First-principles data

compound; symmetry; method; result
NiFeTeO₆; P4₂nm; r2SCAN+U; "electron density-of-states effective mass 7.6 m_e; NC (300 K) 5.3e+20 per cm³; spacing of the two lowest conduction bands in the spin channel of the CBM 0.00 eV; hole effective mass mh* 1.9 m_e; effective hole mass for density of states calculations 11 m_e; valence band effective density of states Nv at room temperature 8.9e+20 per cm³"
SrCoSb₂; P2₁/m; r2SCAN+rVV10; "mean net atomic charge of Sr from Bader analysis 1.38 e; mean net atomic charge of Co from Bader analysis -0.08 e; mean net atomic charge of Sb from Bader analysis -0.65 e"